Calculations on SnSiO4 in P21 (at 7.5 GPa) with PBEsol yield a crystal density of 5.139 g/cm^3, an average nearest-neighbor distance of 1.785 Å, a longest Si bond length in the first coordination shell of 1.715 Å and a relative volume variation of -22.75 %. With PBE, we obtain for MgAg2SiS4 in Pmn21, no. 31 a crystal density of 3.722 g/cm^3, an average nearest-neighbor distance of 2.284 Å, a length of lattice vector a of 7.652 Å, a lattice constant b of 7.032 Å, a cell length c of 6.573 Å and an average of the 4 shortest interatomic distances from the Ag site of 2.568 Å. Calculations on ordered HgSe0.75S0.25 in P-43m, no. 215 with PBEsol yield a crystal density of 7.895 g/cm^3, an average nearest-neighbor distance of 2.603 Å, a length of lattice vector a of 6.085 Å and an average of the 4 shortest interatomic distances from the Hg site of 2.636 Å. With PBEsol, we obtain for HfSi3O8 in C2/m a crystal density of 6.000 g/cm^3, an average nearest-neighbor distance of 1.816 Å, a length of lattice vector a of 8.599 Å, a lattice constant b of 5.757 Å, a cell length c of 4.372 Å and a conventional-cell β of 92.27 degrees. Calculations on ordered Hf0.25Zr0.5Ti0.25N in Cm, no. 8 with PBE yield a crystal density of 8.434 g/cm^3, an average nearest-neighbor distance of 2.228 Å, a length of lattice vector a of 6.251 Å, a lattice constant b of 10.80 Å, a cell length c of 6.253 Å and a conventional-cell β of 119.9 degrees. With PBE, we obtain for In3GaNAs3 in Pm, no. 6 a crystal density of 5.593 g/cm^3, an average nearest-neighbor distance of 2.350 Å, a length of lattice vector a of 6.729 Å, a lattice constant b of 4.065 Å, a cell length c of 7.088 Å and a conventional-cell β of 90.46 degrees. With PBEsol, we obtain for β-NiAl (biaxially strained by +1.6% in the (110) plane) a crystal density of 5.939 g/cm^3, an average nearest-neighbor distance of 2.475 Å, a minimum distance from Al to its nearest neighbors of 2.475 Å, a longest Al bond length in the first coordination shell of 2.519 Å and an out-of-plane strain normal to (110) of -1.084 %. Experimentally, unstrained NiAl (Pm-3m) has a density of 5.86 g/cm³. Calculations on Sn3CuO4 in P4mm, no. 99 with rVV10 yield a crystal density of 5.796 g/cm^3, an average nearest-neighbor distance of 2.156 Å, a length of lattice vector a of 3.884 Å, a cell length c of 9.185 Å and an average of the 4 shortest interatomic distances from the Cu site of 1.975 Å.